First-principles data

When KCuO2(010)/SrAl4O7(100) is calculated with r²SCAN+rVV10, the work of separation (WoS) is 0.81 J m⁻², the minimum interfacial distance is 2.51 Å and the potential step due to the interface dipole is -1.33 eV.
We ran r²SCAN+rVV10 on Pmmn Cu3Ge(001) on Fm-3m Ir2P(110) and found that its work of separation (WoS) is 2.77 J m⁻², its minimum interfacial distance is 2.35 Å and its Φ(Cu3Ge) − Φ(Ir2P) is -0.39 eV.
When P-6m2 LiPd(0001) on P-3m1 PtS2(0001) is calculated with r²SCAN+rVV10 (remark: this method failed a lab check: work of separation), the work of separation (WoS) is 1.73 J m⁻².
When Al(111)/Cs2SnCl6(111) is calculated with r²SCAN+rVV10 (remark: this method failed a lab check: work of separation), the work of separation (WoS) is 0.68 J m⁻².
We ran r²SCAN+rVV10 on ZnPdF6(01-12)/SrMnO3(111) and found that its work of separation (WoS) is 1.67 J m⁻², its minimum interfacial distance is 1.94 Å and its potential step due to the interface dipole is 3.34 eV.
We ran r²SCAN+rVV10 on R-3m MoB2(10-14) on P21/c Ba2Bi2O5(100) (remark: this method failed a lab check: work of separation) and found that its work of separation (WoS) is 1.47 J m⁻².
We ran r²SCAN+rVV10 on Ga2AsP(100) [zincblende (110)]/AlGaAs2(112) [zincblende (110)], lattice match 2 and found that its interfacial separation energy per unit area is 1.94 J m⁻², its minimum distance across the interface is 2.37 Å and its interface dipole barrier is 0.06 eV.
When Pr(0001)/Zn2V2O7(021) is calculated with r²SCAN+rVV10 (remark: this method failed a lab check: work of separation), the work of separation (WoS) is 2.99 J m⁻².
We ran r²SCAN+rVV10 on RbLuO2(10-14)/Sr2ZnN2(110) and found that its work of separation (WoS) is 0.58 J m⁻², its minimum interfacial distance is 2.51 Å and its potential step due to the interface dipole is -1.04 eV.
We ran r²SCAN+rVV10 on TiO2(112) [I41/amd]/Sr2Sn(001) and found that its work of separation (WoS) is 1.21 J m⁻², its minimum interfacial distance is 2.38 Å and its potential step due to the interface dipole is 2.39 eV.
When P6/mmm TaB2(10-11) on P63/mmc WSe2(0001) is calculated with r²SCAN+rVV10 (remark: this method failed a lab check: work of separation), the work of separation (WoS) is 0.61 J m⁻².
We ran r²SCAN+rVV10 on InSe(0001) [P63/mmc]/Bi2Te3(0001) and found that its work of separation (WoS) is 0.22 J m⁻², its minimum interfacial distance is 3.56 Å and its potential step due to the interface dipole is 0.01 eV.